Computed values

trigonal Li₃AcBi₂ intermetallic [P3̄m1, #164] by HSE06 -> calculated bandgap 0.54 eV
orthorhombic lanthanum yttrium nickel germanide (LaYNi₂Ge₄) [Amm2, #38], (110)-oriented surface, d_slab = 4.4 Å by HSE06 -> calculated bandgap 0.00 eV
monoclinic calcium vanadium oxide (CaV₂O₆) [C2/m, #12] by PBEsol -> calculated bandgap 2.79 eV
Ca4S3 [R-3m], (11-20) surface, 9.9 Å film by v2-sregTM -> calculated bandgap 0.00 eV
CaYRhGa [Amm2] by HSE12s -> calculated bandgap 0.00 eV
calcium scandium selenide (CaScSe₂), slab cut parallel to the (100) plane, around 8 Å thick, {110} surface in the parent cubic setting, substitutional Ba on the outermost Ca sites by LDA -> calculated bandgap 0.00 eV
FeGa2Al6 [P-62m] by WC -> calculated bandgap 0.00 eV
tetragonal Ce₂Pd₂Pb intermetallic [P4/mbm, #127], (100)-oriented surface, d_slab = 3.9 Å by HSE06 -> calculated bandgap 0.00 eV
hexagonal rubidium sodium arsenide (Rb₂NaAs) [P6₃/mmc, #194] by HSE06 -> calculated bandgap 0.62 eV
trigonal ordered Cs₁.₅Rb₀.₅NaAs(112̄0) slab [P3m1, #156], d_slab = 13.5 Å by HSE06 -> calculated bandgap 0.47 eV
tetragonal hafnium tantalum germanide (HfTaGe) [I4/mmm, #139] by HISS -> calculated bandgap 0.00 eV
RuPdZnGa [F-43m], (110) surface, 4.2 Å film by r²SCAN+rVV10 -> calculated bandgap 0.00 eV
monoclinic ordered CoSn₀.₅Ge₀.₅ [P2₁/c, #14] by LDA -> calculated bandgap 0.00 eV
orthorhombic CsKSiF₂Br₂Cl₂ [F222, #22] by PBEsol -> calculated bandgap 3.65 eV
tetragonal Hf₄Mn intermetallic [I4/m, #87] by HSE06 -> calculated bandgap 0.00 eV
monoclinic lanthanum nickel silicide (La₂Ni₃Si₂) [C2/m, #12], (001)-oriented surface, d_slab = 11.9 Å by HSE06 -> calculated bandgap 0.00 eV